Simulation summary

otherwise clean silicon (001)-(2×1) surface, reaction SiH3* → SiH2* + H* (decomposition of an adsorbed fragment; the group's H moves to a surface Si atom that is bonded to its site, and its Si atom bonds to a surface Si atom that is bonded to its site) at neighbouring atoms of two dimers in one row (Si-SiH3 and Si-H), 2.36 nm² slab cell by transition-state theory on r²SCAN+rVV10 (remark: this method missed its lab check on barriers; a state with two lone dangling bonds may have a lower, spin-polarized form) -> log₁₀ of the first-order rate constant for barrier crossing at 400 °C, in s⁻¹ 7.4, log₁₀ of the first-order rate constant for barrier crossing at 600 °C, in s⁻¹ 8.5, log₁₀ of the first-order rate constant for barrier crossing at 800 °C, in s⁻¹ 9.2, log₁₀ of the first-order rate constant for barrier crossing at 1000 °C, in s⁻¹ 9.6
reaction Mo(C6H6)* + O* → Mo(cyclo[CCHCHCHCHCH])* + OH* on Mo(111) by rev-vdW-DF2 -> TS C···H distance (bond cleavage) 1.45 angstrom, TS H···O distance (bond formation) 1.24 angstrom, imaginary frequency of the transition state (magnitude, rigid slab) 1383 cm^-1, q_ads(TS), net Bader charge -1.74 e, change in forward activation energy on including zero-point energy -0.26 eV
non-crystalline InGaZnO4 formed by cooling at 270 kelvin per picosecond, Zn atom (bonded to 4 O; to 5 O without the defect; 3.91 Å from the defect) at an O vacancy (charge 0; the missing O was bonded to 2 In and 1 Ga; nearest metals Ga at 1.6 Å, In at 1.7 Å, In at 2.5 Å, In at 3.5 Å and In at 3.5 Å) by r²SCAN (remark: such values missed their lab check; a learned potential made the glass) -> ⁶⁷Zn NQCC (C_Q) 27.4 MHz, electric field gradient asymmetry parameter 0.40
P replacing Ni at the coincidence interface of NiAl(110) with O-terminated α-quartz SiO2(0001), most open Ni site substituted (one solute per 1.74 nm²), 15:8 commensurate cells, misorientation 30°, SiO2 strains 2.9% and 0.8% by r²SCAN (remark: not checked against measurements; an idealized interface, with no sites tried inside the SiO2; the partner has distorted) -> ΔE_seg from a substitutional site in bulk NiAl (negative = attractive) -2.39 eV
atomic Br adsorbed on bare CoSi2(111), ending in a Si-Co-Si trilayer, coverage 0.91 per nm² by vdW-DF2 (remark: not checked against measurements) -> energy of adsorption, negative when adsorption is favorable -2.35 eV, adsorption energy referenced to half a gas-phase Br2 molecule -1.29 eV
ordered inverse spinel dizinc stannate in P4122, Bi-for-Zn substitution (BiZn), substitutional on Wyckoff site 4c, surrounded by 4 oxygen atoms at a mean 1.99 Å, atoms taken from and returned to the pure elements by HSE (remark: not converged with the cell's size; not checked against measurements) -> defect formation energy at the valence band maximum (q = +3) -1.24 eV
HNMe2 adsorbed on hydroxylated α-Al2O3(0001), with 15.3 bridging OH per nm², 0.73 intact molecules per nm² by r²SCAN+rVV10 (remark: not checked against measurements) -> energy of adsorption, negative when adsorption is favorable -0.63 eV
the reaction CCH2OH* → CCHOH* + H* on Ir(111) by r²SCAN+rVV10//rev-vdW-DF2 (remark: the same calculation in rev-vdW-DF2 missed its lab check) -> transition-state energy relative to the adsorbed reactant 0.43 eV
gas-phase reaction TiBr4 + NH3 → TiBr3(NH2) + HBr by ωB97M(2)//PBE0-D3(BJ) (remark: not checked against measurements) -> ΔH_298K for the reaction 73.6 kJ mol⁻¹
a-In-Zn-O (cation ratio In:Zn = 1:2), O atom (bonded to 3 In and 1 Zn; 2.97 Å from the defect) at an O vacancy (charge +2; the missing O was bonded to 3 In and 2 Zn; nearest metals Zn at 2.2 Å, In at 2.4 Å, In at 2.4 Å, Zn at 2.4 Å and In at 2.6 Å) by r²SCAN (remark: not checked against measurements; a learned potential made the glass; without the cell's charged background, about 0.2 eV higher per unit of positive charge; with the core hole its sign may differ) -> ΔEB(O 1s, initial state) with respect to the pristine-film O average 0.82 eV, O 1s binding energy shift without final-state effects, relative to the same atom in the absence of the defect 0.44 eV
atomic F adsorbed on Cu(100), with half a layer of Cl in fourfold hollows (c(2×2)), adsorbate density 0.99 nm^-2 by r²SCAN+rVV10 -> shortest F(adsorbate)-Cu(surface) bond length 2.10 angstrom
o-HfO2 (Pbcn), on a (001) polar-phase template at +2% epitaxial strain, each phase in its own minimum-energy orientation by RPA@r²SCAN on r²SCAN+rVV10 geometries (remark: not checked against measurements) -> film energy relative to the polar orthorhombic phase (Pca2_1) film 114.2 meV per formula unit
hafnium zirconate in Pc, Si-for-Hf substitution (SiHf), polar orthorhombic phase, Hf and Zr in alternate (001) planes, charge 0, C1 symmetry, local vibrational mode: the highest of 3 by r²SCAN (remark: its lab check passed, but had no case like this; the structure may be metastable in r2SCAN) -> ²⁸Si→³⁰Si isotope shift of the harmonic frequency for the defect's Si atom -14.5 cm^-1, ¹⁶O → ¹⁸O isotope shift of the harmonic frequency for an O atom 1.62 Å from the defect Si atom -17.5 cm^-1
gaseous C2H5I⁺, doublet, cation of: iodoethane by ωB97X-D3(BJ) -> Hirshfeld partial charge on the CH3 unit 0.14 e, Hirshfeld partial charge on the CH2 unit 0.18 e, Hirshfeld atomic charge of I 0.68 e, CH3 group Hirshfeld spin population 0.00, CH2 group Hirshfeld spin population 0.06, I Hirshfeld spin population 0.94
TiCpCl2 adsorbed on N/Ti-terminated TiN(100) by RPBE//rev-vdW-DF2 (remark: the same calculation in rev-vdW-DF2 missed its lab check) -> ΔEf [Ti(s), CH4(g), HCl(g), H2(g) reference] 2.41 eV
KCu4S3 in P4/mmm, r2SCAN structure by GGA-PBEsol -> Fermi velocity averaged over the Fermi surface 2.90 ×10⁵ m/s